YAG (YAG) (Ia3̄d), substitutional Ce impurity at the Y site (Ce_Y)
functional: DD-RSH-CAM
remark: this charge state isn't settled
distance between Ce and its nearest neighbor O in the -3 charge state: 2.43 Å
off-center distance of the Ce dopant, charge state -3: 0.02 Å